{"compound": "Mo2Pd2GeSi", "space_group": "Pmc21", "method": "GGA-PBEsol", "remark": "without LO-TO splitting", "highest zone-center phonon [cm⁻¹]": 391}
{"compound": "Ti3Co4Al", "space_group": "P4/mmm", "method": "MACE-MPA-0 (machine-learned potential)", "remark": "without LO-TO splitting", "highest zone-center phonon [cm⁻¹]": 357}
{"compound": "BaHgPb", "space_group": "P63/mmc", "method": "SevenNet-0 (machine-learned potential)", "remark": "without LO-TO splitting", "highest zone-center phonon [cm⁻¹]": 97}
{"compound": "Hf3InC", "space_group": "Cmcm", "method": "PET-OMat-S (machine-learned potential)", "remark": "without LO-TO splitting", "highest zone-center phonon [cm⁻¹]": 586}
{"compound": "Sr2Rh2GeSi", "space_group": "P4mm", "method": "PET-OMat-S (machine-learned potential)", "remark": "without LO-TO splitting", "highest zone-center phonon [cm⁻¹]": 338}
{"compound": "Na2Cd2GeSn", "space_group": "P-6m2", "method": "SevenNet-l3i5 (machine-learned potential)", "remark": "without LO-TO splitting", "highest zone-center phonon [cm⁻¹]": 166}
{"compound": "Fe5Co2Ge", "space_group": "I4/mmm", "method": "SevenNet-0 (machine-learned potential)", "remark": "without LO-TO splitting", "highest zone-center phonon [cm⁻¹]": 316}
{"compound": "MnCu4ZnGaSn", "space_group": "P4/mmm", "method": "GGA-PBEsol", "remark": "without LO-TO splitting", "highest zone-center phonon [cm⁻¹]": 245}
{"compound": "Sc2SbS", "space_group": "R-3m", "method": "GAM", "remark": "without LO-TO splitting", "highest zone-center phonon [cm⁻¹]": 277}
{"compound": "CaZnSeTe", "space_group": "R3m", "method": "PET-MAD-S 1.6 (machine-learned potential)", "remark": "without LO-TO splitting", "highest zone-center phonon [cm⁻¹]": 244}
{"compound": "ordered BeS0.5Te0.5", "space_group": "Pmc21", "method": "MACE-MPA-0 (machine-learned potential)", "remark": "without LO-TO splitting", "highest zone-center phonon [cm⁻¹]": 494}
{"compound": "TaAuGa2", "space_group": "P4/mmm", "method": "GGA-PBEsol", "remark": "without LO-TO splitting", "highest zone-center phonon [cm⁻¹]": 209}
{"compound": "B8N2AsP3Sb2", "space_group": "C2", "method": "SevenNet-0 (machine-learned potential)", "remark": "without LO-TO splitting", "highest zone-center phonon [cm⁻¹]": 721}
{"compound": "Ru7Al2", "space_group": "P-3m1", "method": "PET-OMat-S (machine-learned potential)", "remark": "without LO-TO splitting", "highest zone-center phonon [cm⁻¹]": 365}
{"compound": "Pb2ScBiO6", "space_group": "Fm-3m", "method": "GGA-PBEsol", "remark": "without LO-TO splitting", "highest zone-center phonon [cm⁻¹]": 753}
{"compound": "C10H2I2O2S2", "space_group": "P21/c", "system": "at 6 GPa", "method": "r²SCAN+D3(BJ)", "remark": "without LO-TO splitting", "highest zone-center phonon [cm⁻¹]": 3237}